{"compound": "C12H12CoN10O2", "space_group": "Aea2", "method": "r2SCAN+rVV10", "mean Bader basin volume V_Bader of Co [Å^3]": 9.3, "mean Bader basin volume V_Bader of C [Å^3]": 9.9, "mean Bader basin volume V_Bader of O [Å^3]": 17.3, "mean Bader basin volume V_Bader of N [Å^3]": 12.9, "mean Bader basin volume V_Bader of H [Å^3]": 4.5}
{"compound": "CaIrSn", "space_group": "P-62m", "method": "DFT (r2SCAN)", "mean Bader basin volume V_Bader of Ca [Å^3]": 13.0, "mean Bader basin volume V_Bader of Ir [Å^3]": 28.9, "mean Bader basin volume V_Bader of Sn [Å^3]": 22.2}
{"compound": "CaZn₅", "space_group": "Cmcm", "method": "DFT (r2SCAN)", "mean Bader basin volume V_Bader of Ca [Å^3]": 15.4, "mean Bader basin volume V_Bader of Zn [Å^3]": 18.2}
{"compound": "NiPdF₆", "space_group": "Fm-3m", "method": "r2SCAN+U", "mean Bader basin volume V_Bader of Ni [Å^3]": 8.4, "mean Bader basin volume V_Bader of Pd [Å^3]": 10.4, "mean Bader basin volume V_Bader of F [Å^3]": 14.7}